Computed values

HSE06 run on CuZnP2O7 (P-1) finished: theoretical band gap = 4.16 eV